Computed values

The band of the bend of OH bonded to Hf and Si (one mode per cell) at the reacting site before the step O-HfCl2(OH)* + H2O → O-HfCl(OH)2* + HCl (earlier: HfCl4 binds at O-H and loses Cl as HCl, then H2O replaces the grafted group's Cl with OH, releasing HCl) on OH-terminated α-cristobalite SiO2(101) with 4.9 single Si-OH groups per nm² (1.6 nm² cell) was studied in r²SCAN+rVV10, where its share of the named motion in the band equals 66 %.